Simulation summary

tetragonal copper aluminum oxide (CuAlO2) [#99]; LDA; heat of formation -1.61 eV/atom
rhombohedral AgHP2O6 [#155]; PBE+D3(BJ) (remark: doubtful: it includes the strain energy of another functional's geometry); heat of formation -0.70 eV/atom
monoclinic platinum palladium nickel silicide (PtPd2NiSi4) [#6]; AM05 (remark: doubtful: it includes the strain energy of another functional's geometry); heat of formation -0.64 eV/atom
rhombohedral strontium lanthanum tin oxide (SrLa2SnO6) [#155]; PBE; heat of formation -2.56 eV/atom